At the r2SCAN+rVV10 level, the cubic NbRuSb(110)/cubic SiGe(110) interface shows a work of separation per unit area of 2.40 J m⁻², a shortest nearest-neighbour distance across the interface of 2.52 Å and an interface dipole potential step ΔV of -1.03 eV.
According to r2SCAN+rVV10 with HSE06 band edges, an orthorhombic BaZnF4(110)/monoclinic As2Te3(001) stack has a valence band offset E_v(BaZnF4) − E_v(As2Te3) of -3.62 eV and a conduction band offset E_c(BaZnF4) − E_c(As2Te3) of 2.88 eV.
According to r2SCAN+rVV10, the L10 NbIr(101)/orthorhombic Sr2Sn(100) interface has a shortest nearest-neighbour distance across the interface of 3.06 Å and an interface dipole potential step ΔV of 1.98 eV.
At the r2SCAN+rVV10 level, bilayer LaTe3 shows a normal interface stiffness (K_nn) of 46.3 GPa/nm, a shear stiffness per unit area of 12.3 GPa/nm and an interlayer gap between outermost atomic planes of 3.77 Å.
According to r2SCAN+rVV10 with HSE06 band edges, a tetragonal K2MgH4(001)/tetragonal InGaAs2(100) [zincblende (110)] stack has a valence band offset E_v(K2MgH4) − E_v(InGaAs2) of -2.15 eV and a conduction band offset E_c(K2MgH4) − E_c(InGaAs2) of 1.90 eV.
At the r2SCAN+rVV10 level, the monoclinic SrBi2O4(100)/olivine-type BeAl2O4(010) interface shows a work of separation per unit area of 0.654 J m⁻², a shortest nearest-neighbour distance across the interface of 1.85 Å and an interface dipole potential step ΔV of -1.72 eV.
At the r2SCAN+rVV10 level, F-43m BeS(100) on Fm-3m CaO(100) shows a work of separation per unit area of 1.77 J m⁻², a shortest nearest-neighbour distance across the interface of 1.55 Å and an interface dipole potential step ΔV of 2.99 eV.
At the r2SCAN+rVV10 level, Rh(111) in contact with rhombohedral perovskite-structured LaAlO3(10−14) (remark: this method failed a lab check: a work of adhesion's change between two substrates) shows an interface separation energy of 1.44 J m⁻², an adhesion energy W_ad (capped at twice the metal's surface energy) of 1.44 J m⁻² and a contact angle of 117 °.